crystal  space group  case  functional  remark  result
BrClLi$_4$O  Cmcm  -  CAM-B3LYP  doubtful: it includes the strain energy of another functional's geometry  E$_{mix}$ (ref. Li$_4$OBr$_2$ and Li$_4$OCl$_2$, both I4/mmm) 6.145 meV per atom
InAl5As6  R3  neutral In interstitial, 24-atom cell  r2SCAN  -  max. displacement of host atoms 0.284 Å
beta′-Mg$_9$Si$_5$  -  Al at the Si position (site 2 of 3), 1 out of 10  r2SCAN  -  substitution energy 0.74 eV
Ca$_2$O$_7$Ru$_2$  Fd$\bar{3}$m  Re at the Ru position, 1 out of 8  r2SCAN  doubtful: the cells may be in different spin or electronic states, so their differences needn't come from the stated change  cell parameter a 10.21 Å; average nearest-neighbor distance at the 6-coordinate dopant site 1.874 Å; relative change in mean atomic volume 1.466 %
CaYPS  R3m  -  AM05  doubtful  electron effective mass 0.29 m0
Ba$_4$CuZn  P4/mmm  (110) surface, 11.3 Å thick film  r2SCAN  -  mean NN distance 3.266 Å; slab thickness between the outermost nuclei 8.883 Å; minimum interatomic distance 3.127 Å
AuBi$_2$Mg$_6$  P$\bar{6}$2m  -  LDA  -  mean density of states in a window of roughly ±0.4 eV centred on E$_F$ 0.280 states/eV per atom
AlGe$_7$Hf$_4$  C2  Si at the Al position, 1 out of 4  r2SCAN  -  mean density of states in a window of roughly ±0.4 eV centred on E$_F$ 0.203 states/eV per atom
Au$_5$Hf  Cmmm  (100) surface, 13.0 Å thick film  r2SCAN  -  mean NN distance 2.830 Å; slab thickness between the outermost nuclei 11.04 Å; minimum interatomic distance 2.803 Å
AsPSb$_2$Zr$_4$  P$\bar{3}$m1  (11$\bar{2}$0) surface, 3.8 Å thick film  SOGGA  -  mean density of states in a window of roughly ±0.2 eV centred on E$_F$ 0.570 states/eV per atom
RhTi$_2$  I4/mmm  (110) surface, 6.4 Å thick film  PBEsol  -  mean density of states in a window of roughly ±0.2 eV centred on E$_F$ 1.512 states/eV per atom
GaAl7N8  Fmm2  neutral Ga-on-Al antisite (site 3 of 4), 64-atom cell, from the pure elements  HSE06  -  formation enthalpy 2.35 eV
FePd$_3$  I4/mmm  (100) surface, 5.8 Å thick film  r2SCAN  -  workfunction 4.62 eV
Ti4ZnGeC2  P-6m2  (11-20) surface, 6.1 Å film  r2SCAN  -  mean density of states in a window of roughly ±0.2 eV centred on E$_F$ 0.676 states/eV per atom
NiRh$_4$  I4/mmm  neutral vacant Rh site (next to 4 Ni and 8 Rh), simulation box of 25 atoms  HSE03  -  mean density of states in a window of roughly ±0.4 eV centred on E$_F$ 1.013 states/eV per atom
BiInMg$_2$  Pmmn  Cd at the In position, 1 out of 8  r²SCAN+SOC  -  mean density of states in a window of roughly ±0.4 eV centred on E$_F$ 0.429 states/eV per atom
CaPdBi  Pnma  (100) surface, 14.8 Å film  HSE06  -  theoretical VBM–CBM gap 0.00 eV
HgTe  P3221  Al substituting for Hg, 1 in 12  r2SCAN  -  cell parameter a 4.573 Å; c 10.54 Å; average nearest-neighbor distance at the 2-coordinate dopant site 2.624 Å; relative change in mean atomic volume -1.307 %
ordered CdSe$_{0.75}$Te$_{0.25}$  Cm  -  PBEsol  -  electron effective mass 0.05 m0
Zr3N2  C2/m  Hf substituting for Zr (site 1 of 2), 1 in 21  LDA  doubtful: it includes the strain energy of another functional's geometry  substitution energy 0.11 eV
Hf3Rh2CuGaAl2  Cm  Zn substituting for Al, 1 in 6  r2SCAN  doubtful: the average over energy may be far from the value at the Fermi level itself, and can even change the other way  mean density of states in a window of roughly ±0.4 eV centred on E$_F$ 0.344 states/eV per atom
MgHgZn3Te5  R3m  -  mTASK  -  theoretical largest energy gap near the Fermi level 1.471 eV; theoretical energy gap between occupied and unoccupied states 1.471 eV
Cu$_2$PrSi$_2$  I4/mmm  (100) surface, 6.0 Å thick film  PBEsol  -  mean NN distance 2.482 Å; slab thickness between the outermost nuclei 4.168 Å; minimum interatomic distance 2.326 Å
Al$_4$CoNi$_4$Ti  Cm  (010) surface, 6.1 Å thick film  PBEsol  -  mean density of states in a window of roughly ±0.2 eV centred on E$_F$ 0.673 states/eV per atom
δ′-NbN  P63/mmc  Pb substituting for Nb, 1 in 18  PBEsol  -  substitution energy 6.39 eV
Al$_3$Ga$_2$N$_3$P$_2$  R3m  Ge at the Al position (next to 1 N), 1 out of 12  r²SCAN+D3(BJ)-ATM  -  mean density of states in a window of roughly ±0.4 eV centred on E$_F$ 0.092 states/eV per atom
SSe$_7$Sn$_3$Ta  P3m1  -  r²SCAN+D3(BJ)  -  cell parameter a 3.723 Å; c 24.77 Å
CdI2-type cobalt(II) bromide  -  -  LDA+U  -  total magnetic moment per atom 1.00 μ_B/atom
NaLi2BiBr6  R3  neutral Br vacancy (site 2 of 2), 40-atom cell  PBEsol  -  total spin magnetic moment of the cell 1 μB; largest single-site spin moment (m$_{max}$) 0.386 μB
Al$_5$Ga$_2$InSe$_4$Te$_4$  Pm  -  r²SCAN+D4  doubtful: it includes the strain energy of another functional's geometry  E$_{mix}$ (ref. In$_3$GaTe$_2$Se$_2$ and Al$_3$GaTe$_2$Se$_2$, both R3m) -1.653 meV per atom
Mg$_3$PtSi$_2$Y$_3$  P$\bar{6}$2m  (10$\bar{1}$0) surface, 12.4 Å thick film  r2SCAN  -  surface energy γ 1.35 J/m2
Ta4PtNi  P4/mcc  (101) surface, 3.9 Å film  r2SCAN  -  mean density of states in a window of roughly ±0.2 eV centred on E$_F$ 1.122 states/eV per atom